r2SCAN+rVV10 predicts that Ir8As8Te3Se5 in P1 has a volume of 18.8 Å³/atom.